Calculated properties

Crystal  Space group  Method  Calculated density [g/cm3]  Formation energy ΔEcp relative to the most competing phases [meV per atom]  Cohesive energy of the solid [eV per atom]
Bi3SbS6  P21/m  r2SCAN+rVV10  6.02  31  3.26
AlCuSeS  I212121  r2SCAN+rVV10  4.24  8  4.26